crystal, space group, case, theory, remark, result
the reaction AlClI3* → AlI3* + Cl* on Al-terminated NiAl(100), -, -, harmonic transition-state theory on r2SCAN+rVV10//rev-vdW-DF2, the same calculation in rev-vdW-DF2 missed its lab check on barriers, log10 of the reverse reaction rate per site in s⁻¹ at unit coverages and 300 °C 11.1
beta-Ga2O3, C2/m, "Ca on Ga's site next to Si on Ga's site, charge +1, spin 1/2, on the Ga site with 4 O at a mean 1.84 Å and the Ga site with 6 O at a mean 2.00 Å, about C1 symmetry, nucleus: Ga with 4 O at 1.83 to 1.87 Å, 4.28 Å from the atom with the most spin", HSE06 hybrid DFT, the isotropic part lacks core polarization, smallest-magnitude principal value of the ⁶⁹Ga hyperfine tensor -3.86 MHz; ⁶⁹Ga principal hyperfine coupling constant (second largest in magnitude) -7.67 MHz; largest-magnitude principal value of the ⁶⁹Ga hyperfine tensor -8.16 MHz
transition state of the gas-phase ligand exchange MoHCp(CO)3 + SiH3N(CH3)2 → Mo(N(CH3)2)Cp(CO)3 + SiH4, -, on the singlet potential energy surface, ωB97X-D3(BJ), -, Mo···H separation in the bond undergoing cleavage 2.17 Å; Mayer bond index of the breaking Mo···H bond 0.35; Si···N separation in the bond undergoing cleavage 1.91 Å; Mayer bond index of the breaking Si···N bond 0.64; forming Mo–N bond length 2.24 Å; Mayer bond order of the developing molybdenum–nitrogen bond 0.50
"W(110), with half a layer of O in threefold hollows (2×1), after adsorbing 3.5 Cl per nm²", -, "reaction HCl(g) → Cl(surface) + 1/2 H2(g), 1.13 nm² cell", rev-vdW-DF2//r2SCAN+rVV10, r2SCAN+rVV10 missed its lab check, mean reaction energy between zero coverage and this coverage -1.51 eV
amorphous Ga-Zn oxide (Ga:Zn = 5:1), -, "Ga atom (bonded to 6 O; to 5 O without the defect; 3.95 Å from the defect) at interstitial H (charge -1; as a hydroxyl; nearest metals Ga at 2.5 Å, Ga at 2.5 Å, Ga at 2.5 Å, Zn at 2.6 Å and Ga at 3.2 Å)", r2SCAN meta-GGA, such values missed their lab check; a learned potential made the glass; metals trap two of the electrons, C_Q(⁷¹Ga) -19.3 MHz; ηQ 0.70
ZrB₂, #191, zirconium-site silver, RPBE on r2SCAN geometries, not checked against measurements; may not be converged with the cell's size, dissolution energy of Ag with elemental bulk Ag and Zr as reference states 5.72 eV
amorphous 2:3:1 indium-gallium-zinc oxide, -, "O atom (bonded to 2 In and 1 Ga; 2.60 Å from the defect) at an O vacancy holding one H (charge -1; as H on metal; the missing O was bonded to 1 In and 2 Ga; nearest metals In at 1.8 Å, Ga at 1.8 Å, Ga at 2.4 Å, Zn at 2.8 Å and In at 2.9 Å)", r2SCAN meta-GGA, "not checked against measurements; a learned potential made the glass; metals trap two of the electrons, and in HSE06 such forms are almost never as stable as charge +1; without the cell's charged background, about 0.2 eV higher per unit of positive charge; with the core hole its sign may differ", initial-state O 1s core-level shift (CLS) from the mean O binding energy in the defect-free film 0.13 eV; initial-state O 1s core-level shift (CLS) from the same atom's binding energy in the pristine structure -0.29 eV
orthorhombic (Pca2_1) ZrO₂(001) ferroelectric capacitor with Mo(110) electrodes at zero bias, -, "8 cation planes thick, bcc Mo strained to fit the film, abrupt single-domain model, polarization counted from cubic fluorite, with 1 O removed for each outermost cation at its top interface, polarized toward the top interface", TASK on r2SCAN+rVV10 geometries, not checked against measurements, Δ(E_CBM − EF) at the top interface relative to the stoichiometric termination -1.15 eV
wurtzite GaN, -, "complex formed by gallium-site manganese and gallium-site cadmium, charge -1, spin 2, about Cs symmetry, nucleus: Ga with 4 N at 1.95 Å, 3.18 Å from the atom with the most spin, mean of 2 alike", HSE06 hybrid DFT, the isotropic part lacks core polarization, smallest-magnitude principal value of the ⁶⁹Ga hyperfine tensor 9.06 MHz; ⁶⁹Ga principal hyperfine coupling constant (second largest in magnitude) 9.38 MHz; largest-magnitude principal value of the ⁶⁹Ga hyperfine tensor 11.3 MHz
TiAlN2, I41/amd, "Br trapped at a vacancy of Al, Br next to 6 N and 3 Ti and 1 Al, one Ti atom moved from its own site to a site of Al", r2SCAN meta-GGA, "not checked against measurements; the small cell strains the interstitial, raising its energy; the lone vacancy reconstructs, with one Ti atom moved from its own site to a site of Al", "ZPE-uncorrected E_bind(Br_i–vacancy) with attraction taken as positive 2.13 eV; Eb of interstitial Br to the vacancy (with ZPE, Eb > 0 for attraction) 2.13 eV"
wet-etch step in which aqueous H₃O⁺ breaks the Si-Cl bond of Si(SiH₃)₃-Cl (a model cluster for silicon previously etched with a halogen) by acid hydrolysis, -, "extra explicit waters: 2, etchant: 1 M, mechanism: associative", LC-ωPBE-D3(BJ)/SMD//B3LYP-D4, "this method missed its lab check; rough, as its top isn't a saddle; probably too high, as the hydronium must stay beside the bond", "overall free-energy barrier ΔG‡ (25 °C, largest climb from the reactants or any earlier minimum) 83.7 kJ mol⁻¹; log10 of the per-bond transition state theory rate in s⁻¹ at 25 °C in 1 M etchant -1.9"
SiH₃–Cl bond-breaking step SiH₃Cl* → SiH₃* + Cl* on Si-terminated NiSi₂(111) with 5.2 CH₂CHCH₂ nm⁻² preadsorbed, -, supercell area of 1.15 nm², harmonic transition-state theory on r2SCAN+rVV10//rev-vdW-DF2, "the same calculation in rev-vdW-DF2 missed its lab check on clean surfaces' barriers; the surface itself rearranges; the layer has a lower arrangement that the search missed; the layer rearranges into a higher form than its reference, and a lower one may exist; the search may have missed a lower arrangement of the layer; only an estimate, as no saddle converged", log10 of the forward rate coefficient in s⁻¹ at 200 °C -13.0; log10 of the forward rate coefficient in s⁻¹ at 300 °C -8.8; log10 of the forward rate coefficient in s⁻¹ at 400 °C -5.9; log10 of the reverse reaction rate per site in s⁻¹ at unit coverages and 300 °C -12.9